Computed values

1. hexagonal Ta2CN (space group P-6m2): OFR2 N(E) within ~0.2 eV of EF 0.519 states/eV per atom, mean magnitude of the group velocity on the Fermi surface 3.857 10⁵ m/s
2. AgSbSe (space group Pnma), (010) surface, 8.6 Å film: r2SCAN meta-GGA specific surface energy 0.35 J m⁻²
3. orthorhombic ordered In0.2Al0.8P0.8As0.2 (space group Imm2), neutral phosphorus vacancy (V_P) (site 2 of 4), 30-atom cell, μi = μi(pure element): HSE06 hybrid DFT (remark: doubtful: it includes the strain energy of another functional's geometry) formation energy E_f 4.72 eV
4. orthorhombic MoZr3O8 (space group C222): GGA-PBEsol N(E) within ~0.4 eV of EF 0.292 states/eV per atom, DOS spin polarization near EF 91.64 %, highest spin moment of any atom 1.562 Bohr magnetons
5. hexagonal WTiMo2Te8 (space group P-6m2), iodine atom occupying a tellurium lattice site (I_Te) (site 1 of 4), 1 of 24 replaced: HSE06 hybrid DFT N(E) within ~0.4 eV of EF 0.244 states/eV per atom
6. tetragonal Ag2TeI4 (101) surface (space group I4/m), 11.0 Å thin film: GGA-PBEsol EA 3.99 eV
7. hexagonal ScTiIr (space group P-62m): r2SCAN meta-GGA V/N 18.1 A^3/atom
8. tetragonal Y3AgZn2 (110) surface (space group P4/mmm), 10.0 Å thin film: HSE06 hybrid DFT vacuum work function 3.46 eV
9. monoclinic MoNbAs3 (space group C2/m), silicon atom occupying an arsenic lattice site (Si_As) (next to 3 Mo and 1 Nb), 1 of 18 replaced: r2SCAN meta-GGA N(E) within ~0.4 eV of EF 0.437 states/eV per atom
10. monoclinic La8AgCu2 (010) surface (space group C2/m), 7.7 Å thin film: r2SCAN meta-GGA mean nearest-neighbour distance 2.939 angstrom, z_max − z_min of the slab's atomic positions 5.997 angstrom, separation of the closest pair of atoms 2.797 angstrom
11. Ti4AgZn (space group P4/mmm): optB88-vdW N(E) within ~0.4 eV of EF 0.881 states/eV per atom
12. monoclinic barium orthotitanate (Ba2TiO4) (space group P21/c), silicon atom occupying a titanium lattice site (Si_Ti), 1 of 4 replaced: r2SCAN meta-GGA cell length a 6.063 angstrom, unit-cell edge length b 7.641 angstrom, lattice constant c 11.86 angstrom, average nearest-neighbor distance at the 4-coordinate dopant site 1.648 angstrom, relative change in volume per atom -2.386 %